Q: What does HSE06 give for the Bi_P defect in zinc blende boron phosphide (F-43m) (site fraction 1/27)?
A: The theoretical max. energy gap near E_F is 1.789 eV and the theoretical HOMO-LUMO energy gap ΔE_HL is 1.789 eV.
When undoped BP (zinc blende, F-43m) is measured, the band gap is 2.0 eV.

Task: estimate the MGGAC result for the (101) surface of TlSe-type KInS2 (thickness t = 12.6 Å).
Answer: ionisation energy 5.15 eV

Q: What does PBEsol give for Pd2Ni3PtSi4 (Amm2)?
A: The aggregate compressional wave velocity V_P is 5.551 km s⁻¹, the transverse acoustic velocity v_T in polycrystalline form is 2.533 km s⁻¹ and the Debye temperature derived from elastic moduli is 366.6 K.

Q: What does HSE06 give for HgAl3GaSb4Te (Pm)?
A: The theoretical electronic band gap is 1.20 eV.

Q: What does LDA give for the (100) surface of Mg2AgGaS4 (I-42m) (8.5 Å film)?
A: The theoretical direct band gap is 1.589 eV.

Task: estimate the r2SCAN result for Th2Al2C3 (Pnnm).
Answer: ΔE_f -0.51 eV/atom

Q: What does PET-OMat-S (machine-learned potential) give for Nb4Mo2SiGe3 (Amm2)?
A: The Hill shear modulus is 91.64 GPa, the Hill-averaged Young's modulus is 235.8 GPa, the max. Γ phonon freq. (computed cell) is 395.5 1/cm, the mixing energy relative to Nb2MoSi2 and Nb2MoGe2 in the P4/mbm structure is 0.811 meV atom⁻¹, the Poisson's ratio (Voigt–Reuss–Hill average) is 0.287 and the aggregate compressional wave velocity V_P is 6.093 km s⁻¹.

Task: estimate the r2SCAN+rVV10 result for the (001) surface of IrAsTe (P2_13) (thickness t = 15.4 Å).
Answer: specific surface energy 1.41 J/m^2

Q: What does LDA give for the Fe_Ag defect in AgNCO (Cmcm) (site fraction 1/8) (remark: doubtful: it includes the strain energy of another functional's geometry)?
A: The ΔE_sub is 0.84 eV.

Q: What does PET-OMat-S (machine-learned potential) give for the (0001) surface of La2Pd6Al (R-3m) (thickness t = 17.4 Å)?
A: The specific surface energy is 0.83 J/m^2.

Task: estimate the DD-r2SCANH result for a neutral In vacancy in Sc2InN3 (P4/mmm) (48-atom cell) (remark: doubtful).
Answer: net spin magnetization integrated over the cell 1 μ_B

Q: What does PBEsol give for TiPdNiSn (F-43m)?
A: The mean density of states in a window of roughly ±0.2 eV centred on E_F is 0.646 states/eV per atom, the avg. Fermi velocity v_F is 3.160 10⁵ m/s, the elastic constant C11 is 163.9 GPa, the elastic constant C12 is 171.8 GPa and the elastic constant C44 is 63.05 GPa.

Task: estimate the PBEsol result for the Cu_Pd defect in Mg2YPd (Cmcm) (site fraction 1/6).
Answer: mean density of states in a window of roughly ±0.4 eV centred on E_F 0.572 states/eV per atom

Task: estimate the PBEsol result for the P_N defect (next to 6 Ta) in Ta2WMoN4 (P3m1) (site fraction 1/16).
Answer: ΔE_sub 3.32 eV

Q: What does r2SCAN give for As substituting for Si in ThSi2-type YSi2 (I41/amd) (1 in 20)?
A: The ΔE_sub is 0.02 eV.

Q: What does PBEsol give for the P_O defect (4-fold site) in BaNb4O6 (Cmmm) (site fraction 1/18)?
A: The mean density of states in a window of roughly ±0.4 eV centred on E_F is 0.308 states/eV per atom.